Formula, Space group, Functional, Volume [Å³/atom]
HfNb3CN3, "Amm2, orthorhombic", PBEsol, 10.9
In2GaAl2As5, "Imm2, orthorhombic", LDA, 24.4